| Crystal | Symmetry | System | Theory | Result |
|---|---|---|---|---|
| Ga2ZnGeO6 | R3 | - | HISS+SOC | elastic stiffness coefficient c33 377.3 GPa; elastic stiffness coefficient c44 70.15 GPa; Poisson's ratio (Hill) 0.326; longitudinal sound velocity v_l (polycrystalline) 7.468 km/s; polycrystalline shear wave velocity 3.797 km/s; elastic-constant Debye temperature T_D 597.4 K |
| CaPtSiN | P4/nmm | - | HSE06 | elastic stiffness coefficient c33 264.4 GPa; elastic stiffness coefficient c44 50.27 GPa; Poisson's ratio (Hill) 0.301; longitudinal sound velocity v_l (polycrystalline) 5.485 km/s; polycrystalline shear wave velocity 2.928 km/s; elastic-constant Debye temperature T_D 387.3 K |
| Ti3VC2Si2 | P3m1 | - | PBEsol | elastic stiffness coefficient c33 344.1 GPa; elastic stiffness coefficient c44 166.2 GPa; Poisson's ratio (Hill) 0.237; longitudinal sound velocity v_l (polycrystalline) 8.590 km/s; polycrystalline shear wave velocity 5.041 km/s; elastic-constant Debye temperature T_D 723.6 K |
| barium yttrium antimonide (BaYSb) | P4/nmm | - | PBEsol | elastic stiffness coefficient c33 39.52 GPa; elastic stiffness coefficient c44 5.30 GPa; direction-averaged ω_p 1.773 eV; intraband plasma energy for polarisation parallel to the basal plane 1.879 eV; direction-averaged ρλ 30.26 10⁻¹⁶ Ω m²; ab-plane ρ × λ 29.22 10⁻¹⁶ Ω m² |
| NbW3 intermetallic | P42/mmc | - | PBEsol | elastic stiffness coefficient c33 508.4 GPa; elastic stiffness coefficient c44 70.21 GPa; Poisson's ratio (Hill) 0.334; longitudinal sound velocity v_l (polycrystalline) 5.076 km/s; polycrystalline shear wave velocity 2.534 km/s; elastic-constant Debye temperature T_D 333.6 K |
| Ta4Mo3 | I4/mmm | - | PBEsol | elastic stiffness coefficient c33 372.9 GPa; elastic stiffness coefficient c44 56.78 GPa; Poisson's ratio (Hill) 0.362; longitudinal sound velocity v_l (polycrystalline) 4.804 km/s; polycrystalline shear wave velocity 2.232 km/s; elastic-constant Debye temperature T_D 294.1 K |
| MoSi | P4/nmm | - | r2SCAN | elastic stiffness coefficient c33 433.4 GPa; elastic stiffness coefficient c44 199.7 GPa; Poisson's ratio (Hill) 0.223; longitudinal sound velocity v_l (polycrystalline) 7.757 km/s; polycrystalline shear wave velocity 4.632 km/s; elastic-constant Debye temperature T_D 633.9 K |
| niobium iron nickel silicide (NbFeNiSi2) | I-4m2 | - | optPBE-vdW | elastic stiffness coefficient c33 325.4 GPa; elastic stiffness coefficient c44 79.62 GPa; Poisson's ratio (Hill) 0.296; longitudinal sound velocity v_l (polycrystalline) 6.857 km/s; polycrystalline shear wave velocity 3.690 km/s; elastic-constant Debye temperature T_D 519.5 K |
| strontium lead fluoride (SrPbF6) | R-3 | - | HSE06 | elastic stiffness coefficient c33 45.32 GPa; elastic stiffness coefficient c44 37.08 GPa; Poisson's ratio (Hill) 0.296; longitudinal sound velocity v_l (polycrystalline) 3.920 km/s; polycrystalline shear wave velocity 2.111 km/s; elastic-constant Debye temperature T_D 248.9 K |
| zinc palladium arsenide (ZnPd5As) | P4/mmm | - | PBEsol | elastic stiffness coefficient c33 230.3 GPa; elastic stiffness coefficient c44 76.60 GPa; Poisson's ratio (Hill) 0.344; longitudinal sound velocity v_l (polycrystalline) 4.934 km/s; polycrystalline shear wave velocity 2.405 km/s; elastic-constant Debye temperature T_D 325.9 K |
| yttrium palladium cadmium germanide (YPdCdGe2) | I-4m2 | - | PBEsol | elastic stiffness coefficient c33 164.5 GPa; elastic stiffness coefficient c44 49.57 GPa; Poisson's ratio (Hill) 0.312; longitudinal sound velocity v_l (polycrystalline) 4.506 km/s; polycrystalline shear wave velocity 2.353 km/s; elastic-constant Debye temperature T_D 294.0 K |
| Pt3Se2 | R32 | - | PBEsol | elastic stiffness coefficient c33 224.9 GPa; elastic stiffness coefficient c44 14.47 GPa; direction-averaged ω_p 3.322 eV; intraband plasma energy for polarisation parallel to the basal plane 3.121 eV; ħω_p,c 3.690 eV; direction-averaged ρλ 21.80 10⁻¹⁶ Ω m² |
| titanium indium oxide (Ti2InO) | P63/mmc | - | PBEsol | elastic stiffness coefficient c33 238.4 GPa; elastic stiffness coefficient c44 86.67 GPa; Poisson's ratio (Hill) 0.297; longitudinal sound velocity v_l (polycrystalline) 5.885 km/s; polycrystalline shear wave velocity 3.163 km/s; elastic-constant Debye temperature T_D 435.8 K |
| Sc3ZnAl2 intermetallic | P4/mmm | - | PBEsol | elastic stiffness coefficient c33 98.80 GPa; elastic stiffness coefficient c44 89.85 GPa; Poisson's ratio (Hill) 0.259; longitudinal sound velocity v_l (polycrystalline) 6.200 km/s; polycrystalline shear wave velocity 3.536 km/s; elastic-constant Debye temperature T_D 442.3 K |
| yttrium titanium indium carbide (YTi2InC) | P4/mmm | - | PBEsol | elastic stiffness coefficient c33 260.5 GPa; elastic stiffness coefficient c44 64.42 GPa; Poisson's ratio (Hill) 0.220; longitudinal sound velocity v_l (polycrystalline) 6.332 km/s; polycrystalline shear wave velocity 3.793 km/s; elastic-constant Debye temperature T_D 482.2 K |
| HfAgZn intermetallic | P4/nmm | - | PBEsol | elastic stiffness coefficient c33 139.4 GPa; elastic stiffness coefficient c44 77.71 GPa; direction-averaged ω_p 4.625 eV; intraband plasma energy for polarisation parallel to the basal plane 4.670 eV; ħω_p,c 4.534 eV; direction-averaged ρλ 13.35 10⁻¹⁶ Ω m² |
| TaMo2Pt intermetallic | P42/mmc | - | PBEsol | elastic stiffness coefficient c33 481.2 GPa; elastic stiffness coefficient c44 56.65 GPa; Poisson's ratio (Hill) 0.340; longitudinal sound velocity v_l (polycrystalline) 5.185 km/s; polycrystalline shear wave velocity 2.551 km/s; elastic-constant Debye temperature T_D 339.9 K |
| niobium tungsten molybdenum carbide (NbW4MoC6) | P-6m2 | - | PBEsol | elastic stiffness coefficient c33 924.9 GPa; elastic stiffness coefficient c44 259.0 GPa; Poisson's ratio (Hill) 0.227; longitudinal sound velocity v_l (polycrystalline) 7.365 km/s; polycrystalline shear wave velocity 4.379 km/s; elastic-constant Debye temperature T_D 660.9 K |
| calcium hafnium vanadium oxide (CaHfV2O8) | I-4m2 | - | PBEsol | elastic stiffness coefficient c33 345.8 GPa; elastic stiffness coefficient c44 46.08 GPa; Poisson's ratio (Hill) 0.332; longitudinal sound velocity v_l (polycrystalline) 6.659 km/s; polycrystalline shear wave velocity 3.337 km/s; elastic-constant Debye temperature T_D 482.1 K |
| LaZnGa intermetallic | P4/nmm | - | HSE06 | elastic stiffness coefficient c33 86.00 GPa; elastic stiffness coefficient c44 31.34 GPa; Poisson's ratio (Hill) 0.220; longitudinal sound velocity v_l (polycrystalline) 3.935 km/s; polycrystalline shear wave velocity 2.357 km/s; elastic-constant Debye temperature T_D 268.8 K |
| Be2Cd4SeTe5 | P3m1 | - | PBEsol | elastic stiffness coefficient c33 93.66 GPa; elastic stiffness coefficient c44 14.51 GPa; Poisson's ratio (Hill) 0.335; longitudinal sound velocity v_l (polycrystalline) 3.515 km/s; polycrystalline shear wave velocity 1.751 km/s; elastic-constant Debye temperature T_D 190.3 K |
| tantalum titanium indium boride (TaTi2InB) | P4/mmm | - | PBEsol | elastic stiffness coefficient c33 358.0 GPa; elastic stiffness coefficient c44 63.47 GPa; direction-averaged ω_p 2.850 eV; intraband plasma energy for polarisation parallel to the basal plane 2.771 eV; ħω_p,c 3.003 eV; direction-averaged ρλ 15.96 10⁻¹⁶ Ω m² |
| LuZrSbO6 | P312 | - | PBEsol | elastic stiffness coefficient c33 171.7 GPa; elastic stiffness coefficient c44 86.48 GPa; Poisson's ratio (Hill) 0.293; longitudinal sound velocity v_l (polycrystalline) 6.063 km/s; polycrystalline shear wave velocity 3.280 km/s; elastic-constant Debye temperature T_D 464.9 K |
| Hf3Se2 | I4/mmm | - | rVV10 | elastic stiffness coefficient c33 55.10 GPa; elastic stiffness coefficient c44 28.75 GPa; Poisson's ratio (Hill) 0.217 |
| TiMoCu intermetallic | P4/nmm | - | PBEsol | elastic stiffness coefficient c33 311.1 GPa; elastic stiffness coefficient c44 81.41 GPa; direction-averaged ω_p 4.656 eV; intraband plasma energy for polarisation parallel to the basal plane 4.983 eV; ħω_p,c 3.922 eV; direction-averaged ρλ 11.03 10⁻¹⁶ Ω m² |
| Zr4W intermetallic | I4/m | - | PBEsol | elastic stiffness coefficient c33 196.6 GPa; elastic stiffness coefficient c44 39.03 GPa; Poisson's ratio (Hill) 0.327; longitudinal sound velocity v_l (polycrystalline) 4.287 km/s; polycrystalline shear wave velocity 2.175 km/s; elastic-constant Debye temperature T_D 264.3 K |
| Ra2AsI | R-3m | - | rev-vdW-DF2 | elastic stiffness coefficient c33 34.21 GPa; elastic stiffness coefficient c44 16.33 GPa; Poisson's ratio (Hill) 0.274; longitudinal sound velocity v_l (polycrystalline) 2.633 km/s; polycrystalline shear wave velocity 1.469 km/s; elastic-constant Debye temperature T_D 137.0 K |
| magnesium yttrium zinc silicide (Mg3Y3ZnSi2) | P-62m | - | PBEsol | elastic stiffness coefficient c33 121.3 GPa; elastic stiffness coefficient c44 74.07 GPa; Poisson's ratio (Hill) 0.199; longitudinal sound velocity v_l (polycrystalline) 5.969 km/s; polycrystalline shear wave velocity 3.659 km/s; elastic-constant Debye temperature T_D 436.1 K |
| yttrium gallium nitride (YGaN2) | P3m1 | same cell size and shape as YAlN2 | PBEsol | elastic stiffness coefficient c33 206.8 GPa; elastic stiffness coefficient c44 22.59 GPa; Poisson's ratio (Hill) 0.393; longitudinal sound velocity v_l (polycrystalline) 5.945 km/s; polycrystalline shear wave velocity 2.494 km/s; elastic-constant Debye temperature T_D 347.7 K |
| calcium titanium nickel arsenide (CaTiNiAs2) | I-4m2 | - | PBEsol | elastic stiffness coefficient c33 82.80 GPa; elastic stiffness coefficient c44 17.14 GPa; Poisson's ratio (Hill) 0.347; longitudinal sound velocity v_l (polycrystalline) 4.478 km/s; polycrystalline shear wave velocity 2.166 km/s; elastic-constant Debye temperature T_D 275.2 K |
| Zr3PdCu2Al3 | P-62m | - | PBEsol | elastic stiffness coefficient c33 203.7 GPa; elastic stiffness coefficient c44 99.05 GPa; Poisson's ratio (Hill) 0.275; longitudinal sound velocity v_l (polycrystalline) 6.004 km/s; polycrystalline shear wave velocity 3.347 km/s; elastic-constant Debye temperature T_D 435.1 K |
| cadmium arsenide (CdAs2) | I4122 | at 3 GPa | PBEsol | elastic stiffness coefficient c33 111.4 GPa; elastic stiffness coefficient c44 35.12 GPa; Poisson's ratio (Hill) 0.358 |